## β-gallium oxide, B at an interstitial site (Bᵢ), ground-state configuration along the migration path
HSE06 hybrid DFT results
remark: a rival form or path lies close; not checked against measurements
lowest eigenvalue of the elastic dipole tensor in charge state +3, with the Fermi level at the VBM (positive for lattice expansion): 3.7 eV
middle principal elastic dipole moment at charge +3, Fermi level at VBM (sign convention: positive expands the crystal): 13.6 eV
most positive principal value of the elastic dipole tensor for charge state +3, Fermi level pinned at the VBM (positive for an expansive defect): 15.6 eV

## 4H-silicon carbide, B-C pair (B_{C}–Cᵢ), lowest-energy configuration for each charge state
r2SCAN meta-GGA results
remark: not checked against measurements
lowest eigenvalue of the elastic dipole tensor in charge state -1, with the Fermi level at the VBM (positive for lattice expansion): 15.6 eV
middle principal elastic dipole moment at charge -1, Fermi level at VBM (sign convention: positive expands the crystal): 21.9 eV
most positive principal value of the elastic dipole tensor for charge state -1, Fermi level pinned at the VBM (positive for an expansive defect): 28.1 eV

## wurtzite GaN (P63mc), Ag on Ga's site, in its lowest form at each charge
r2SCAN meta-GGA results
remark: not checked against measurements
lowest principal value of the force dipole tensor at defect charge q = 0 (positive when it dilates the crystal): 6.4 eV
intermediate eigenvalue of the elastic dipole tensor in charge state 0 (positive for lattice expansion): 6.9 eV
elastic dipole tensor, max. principal value (q = 0, > 0 for expansion): 13.2 eV

## ordered Hf₀.₅Zr₀.₅O₂ (Pc), Ga at an interstitial site (Gaᵢ), ordered alloy, lowest-energy configuration along the migration path
DFT (PBEsol) results
remark: a rival form or path lies close; not checked against measurements
lowest eigenvalue of the elastic dipole tensor in charge state +1, with the Fermi level at the VBM (positive for lattice expansion): 14.4 eV
middle principal elastic dipole moment at charge +1, Fermi level at VBM (sign convention: positive expands the crystal): 16.5 eV
most positive principal value of the elastic dipole tensor for charge state +1, Fermi level pinned at the VBM (positive for an expansive defect): 19.5 eV